Simulation summary

PET-OMat-S+D3(BJ) (machine-learned potential) gives cadmium at the gallium position (Cd_Ga) (site 1 of 8) in ordered GaTe0.125Se0.5S0.375 in P3m1, #156 (1/24 substitution) a substitution energy of 0.63 eV.

rev-vdW-DF2 predicts that SnMgSr2 in Fm-3m, #225 (remark: doubtful: it includes the strain energy of another functional's geometry) has a formation energy from the elements of -0.43 eV per atom.

DFT-LDA predicts that a neutral sodium-on-thallium antisite (Na_Tl) in TlLiNa2Cl6 in R3, #146 (40 atoms per supercell, pure elements as reference) (remark: doubtful: it includes the strain energy of another functional's geometry) has a defect formation enthalpy ΔHf of 1.22 eV.

DFT (PBEsol) predicts that lead at the barium position (Pb_Ba) (site 2 of 3) in Hf4Ba5S13 in I4/mmm, #139 (1/10 substitution) has a substitution energy of 4.41 eV.

HSEsol gives the (110) surface of AlY in Pm-3m, #221 (film 5.0 angstroms in thickness) (remark: doubtful) a workfunction of 3.19 eV.

MGGAC gives the (100) surface of Zn2AgMg in I-4m2, #119 (film 6.1 angstroms in thickness) a DOS near EF (about ±0.2 eV) of 0.350 states/eV per atom.

DFT (PBEsol) predicts that the (110) surface of PtCuSb in F-43m, #216 (film 12.9 angstroms in thickness) has a DOS near EF (about ±0.2 eV) of 0.486 states/eV per atom.

hybrid DFT (HSE06) predicts that Cl substituting for Se (next to 3 Cd and 1 Ga) in AgCd2GaS2Se2 in Cm (1 in 8) has a calculated maximum bandgap in the neighbourhood of the Fermi energy of 0.738 eV and a calculated E_LUMO − E_HOMO of 0.000 eV.

PBEsol+DMFT predicts that a neutral iron vacancy defect (Va_Fe) in CoFeMnV in F-43m, #216 (simulation box of 32 atoms) has a maximum long-time d-shell magnetic moment in the paramagnetic phase of 2.067 Bohr magnetons and a highest instantaneous on-site magnetic moment of the d electrons of 2.763 Bohr magnetons.

DFT (PBEsol) gives the (110) surface of Cs2HgF6 in Fm-3m (6.4 Å film) a workfunction of 7.14 eV.

DD-RSH-CAM predicts that NaBa2O6At in Fm-3m has a calculated bandgap energy of 4.17 eV.

DFT (PBEsol) gives tungsten at the niobium position (W_Nb) in NbLa3O7 in C2221, #20 (1/4 substitution) a total spin moment ms of the cell of 0.998 Bohr magnetons and a largest local spin magnetic moment μ_spin of 0.335 Bohr magnetons.

MACE-MPA-0+D3(BJ) (machine-learned potential) gives Si substituting for As in Ga3Al3As2Sb4 in Pmm2 (1 in 8) a substitution energy of 1.10 eV.

DFT (r2SCAN) predicts that Al3La9O2 in P-3m1, #164 has a lattice constant a of 7.142 angstrom and a cell length c of 8.757 angstrom.

MACE-MPA-0 (machine-learned potential) predicts that Zn2PbCs2S4 in C2/m, #12 (remark: without LO-TO splitting) has a highest phonon wavenumber at q = 0 (without LO–TO splitting) of 285 cm-1.

DFT (PBEsol) gives BaAg2Al in P63/mmc a formation energy from the elements of -0.25 eV per atom.